Simulation summary

HfO₄Zr (space group Pc), pair made of substitutional C on the O site and substitutional W on the Hf site (C_O–W_Hf), C1-symmetry defect of charge -2 at a 4-fold coordinated oxygen site, polar orthorhombic structure with alternating (001) layers of hafnium and zirconium by r²SCAN => length of the defect's C-W bond 1.869 angstrom, net μ_spin 0 μ_B